First-principles data

Task: estimate the DFT-r2SCAN result for orthorhombic SrPbTi₂O₆ [Pmm2, #25] (+4.5% shear deformation between [001] and [100]).
Answer: E_strained − E_unstrained 5.967 meV/atom and τ 3.532 GPa

Task: estimate the DFT (LDA) result for rhombohedral bismuth telluride (Bi₂Te₃) [R3̄m, #166] ((0001) plane strained biaxially by -1.5%).
Answer: E_strained − E_unstrained 3.311 meV/atom and ⟨σ∥⟩ (tension positive) -1.093 GPa

Task: estimate the PET-OMAD-S+D3(BJ) (machine-learned potential) result for triclinic Li₄AlGa₃O₈ [P1, #1] ((001) plane strained biaxially by -2.4%).
Answer: E_strained − E_unstrained 5.842 meV/atom and ⟨σ∥⟩ (tension positive) -3.590 GPa

Task: estimate the PET-OMat-S (machine-learned potential) result for CsSnI₂Br perovskite [P4/mmm, #123] (+2% axial strain along [100] at fixed cross-section).
Answer: E_strained − E_unstrained 2.074 meV/atom and applied uniaxial stress (σ > 0 for tension) 0.685 GPa

Task: estimate the EAM (force field) result for Fe3Co2Ni [Cmmm] (-3% uniaxial strain along [100]) (remark: doubtful: it relaxed to a cell whose proportions differ from the given one's by over 8%).
Answer: E_strained − E_unstrained 4.284 meV/atom and applied uniaxial stress (σ > 0 for tension) -3.815 GPa

Task: estimate the DFT-PBEsol result for tetragonal Ta₃Nb₂Ru₅ [P4/mmm, #123] ((110) plane strained biaxially by -3%) (remark: doubtful).
Answer: E_strained − E_unstrained 28.50 meV/atom

Task: estimate the DFT-PBEsol result for rhombohedral In₂GaAlO₆ [R3, #146] (+3% biaxial strain parallel to (112̄0), zero out-of-plane strain) (remark: doubtful).
Answer: E_strained − E_unstrained 23.55 meV/atom

Task: estimate the GFN1-xTB (tight binding) result for willemite-II silicon nitride (uniaxially strained by -1.5% along [001]).
Answer: E_strained − E_unstrained 1.422 meV/atom and applied uniaxial stress (σ > 0 for tension) -2.869 GPa

Q: What does r²SCAN+D3(BJ) give for trigonal PbGeP₂ [P3m1, #156] (-3.6% biaxial strain parallel to (0001), zero out-of-plane strain)?
A: The E_strained − E_unstrained is 31.63 meV/atom and the ⟨σ∥⟩ (tension positive) is -5.460 GPa.

Q: What does MACE-MPA-0 (machine-learned potential) give for orthorhombic Bi₄O₄TeSe [Cmmm, #65] (uniaxially strained by +1% along [010])?
A: The E_strained − E_unstrained is 0.510 meV/atom and the applied uniaxial stress (σ > 0 for tension) is 0.821 GPa.

Q: What does PET-MAD-S 1.6 (machine-learned potential) give for Al2PAs [R3m] (+2.4% biaxial strain in the (0001) plane)?
A: The E_strained − E_unstrained is 12.27 meV/atom and the ⟨σ∥⟩ (tension positive) is 3.682 GPa.

Task: estimate the MACE-MPA-0 (machine-learned potential) result for SnGe [Pm] (+2.25% shear strain between [010] and [001]).
Answer: E_strained − E_unstrained 0.733 meV/atom and τ 0.362 GPa

Q: What does DFT-PBE give for trigonal MgZn₅O₆ [P3m1, #156] ((101̄0) plane strained biaxially by -0.8%)?
A: The E_strained − E_unstrained is 0.975 meV/atom and the ⟨σ∥⟩ (tension positive) is -1.421 GPa.

Task: estimate the MEAM (force field) result for MnCo4Ni3 [P-4m2] (+1.5% biaxial strain in the (100) plane).
Answer: E_strained − E_unstrained 3.724 meV/atom and ⟨σ∥⟩ (tension positive) 3.488 GPa

Q: What does MACE-MPA-0 (machine-learned potential) give for In4Ga3P2As5 [R3m] (-1.2% biaxial strain in the (0001) plane)?
A: The E_strained − E_unstrained is 2.737 meV/atom and the ⟨σ∥⟩ (tension positive) is -1.405 GPa.

Task: estimate the SevenNet-0 (machine-learned potential) result for orthorhombic VTa₂NbO₈ [Cmm2, #35] ((001) plane strained biaxially by -1%).
Answer: E_strained − E_unstrained 1.907 meV/atom and ⟨σ∥⟩ (tension positive) -2.553 GPa

Task: estimate the MACE-MPA-0 (machine-learned potential) result for a two-dimensional crystal of YCI (uniaxially strained by +3% along a shortest lattice vector, transverse dimensions unchanged).
Answer: E_strained − E_unstrained 5.891 meV/atom and uniaxial membrane stress (negative in compression) 2.544 N/m

Task: estimate the DFT-PBEsol result for cubic Ca₂AuAs [Fm3̄m, #225] ((110) plane strained biaxially by -1.5%).
Answer: E_strained − E_unstrained 3.922 meV/atom and ⟨σ∥⟩ (tension positive) -1.832 GPa

Task: estimate the DFT-PBEsol result for rhombohedral In₄P₃As [R3m, #160] ((0001) plane strained biaxially by -2%).
Answer: E_strained − E_unstrained 9.009 meV/atom and ⟨σ∥⟩ (tension positive) -2.814 GPa

Q: What does PET-OMat-S+D3(BJ) (machine-learned potential) give for InAlAsSb [P3m1] (+1% uniaxial strain along [11-20])?
A: The E_strained − E_unstrained is 0.478 meV/atom and the applied uniaxial stress (σ > 0 for tension) is 0.560 GPa.

Task: estimate the SevenNet-0 (machine-learned potential) result for Li2TaNbS6 [R-3] (-1.5% uniaxial strain along [0001]).
Answer: E_strained − E_unstrained 1.249 meV/atom and applied uniaxial stress (σ > 0 for tension) -1.368 GPa

Q: What does DFT-PBE give for rhombohedral Mg₃ZnSi₂O₈ [R3̄m, #166] ((0001) plane strained biaxially by +1.6%)?
A: The E_strained − E_unstrained is 5.330 meV/atom and the ⟨σ∥⟩ (tension positive) is 5.642 GPa.

Q: What does PET-OMAD-S (machine-learned potential) give for orthorhombic SnGe₃O₈ [Immm, #71] (uniaxially strained by +2.4% along [010])?
A: The E_strained − E_unstrained is 6.115 meV/atom and the applied uniaxial stress (σ > 0 for tension) is 7.915 GPa.

Task: estimate the rigid-ion Morse (force field) result for GeSiO4 [P21/c] (+0.5% uniaxial strain along [100]).
Answer: E_strained − E_unstrained 0.285 meV/atom and applied uniaxial stress (σ > 0 for tension) 1.814 GPa

Task: estimate the PET-MAD-S 1.6 (machine-learned potential) result for monoclinic HZO (HfZrO₄) [Pc, #7] (+1% axial strain along [001] at fixed cross-section).
Answer: E_strained − E_unstrained 1.265 meV/atom and applied uniaxial stress (σ > 0 for tension) 3.462 GPa

Task: estimate the DFT (LDA) result for cubic lanthanum aluminate [Pm3̄m, #221] (+1.6% biaxial strain parallel to (001), zero out-of-plane strain).
Answer: E_strained − E_unstrained 8.239 meV/atom and ⟨σ∥⟩ (tension positive) 7.735 GPa

Task: estimate the DFT-PBE result for NiPt3Pd2Au2 [Fmm2] (+2.25% biaxial strain in the (010) plane) (remark: doubtful).
Answer: E_strained − E_unstrained 14.37 meV/atom

Q: What does SevenNet-0 (machine-learned potential) give for T-lanthanum cuprate [I4/mmm, #139] (+3% biaxial strain parallel to (001), zero out-of-plane strain)?
A: The E_strained − E_unstrained is 22.73 meV/atom and the ⟨σ∥⟩ (tension positive) is 8.049 GPa.

Task: estimate the MACE-MPA-0 (machine-learned potential) result for monoclinic ZrTa₂C₃ [C2/m, #12] ((001) plane strained biaxially by +2.25%).
Answer: E_strained − E_unstrained 23.71 meV/atom and ⟨σ∥⟩ (tension positive) 13.92 GPa

Q: What does PET-OMAD-S (machine-learned potential) give for tetragonal HfZr₃O₈ [I4̄2m, #121] ((110) plane strained biaxially by -0.8%)?
A: The E_strained − E_unstrained is 1.280 meV/atom and the ⟨σ∥⟩ (tension positive) is -2.386 GPa.

Q: What does DFT-r2SCAN give for bismuth ruthenate pyrochlore (-1.5% biaxial strain parallel to (110), zero out-of-plane strain)?
A: The E_strained − E_unstrained is 8.895 meV/atom and the ⟨σ∥⟩ (tension positive) is -7.398 GPa.

Q: What does PET-OMat-S (machine-learned potential) give for trigonal Hf₂ZrC₂N [P3m1, #156] ((0001) plane strained biaxially by +2.4%)?
A: The E_strained − E_unstrained is 21.71 meV/atom and the ⟨σ∥⟩ (tension positive) is 11.27 GPa.